DFT results

β-GeTe; HSEsol; calculated minimum vertical gap between the valence and conduction bands: 0.32 eV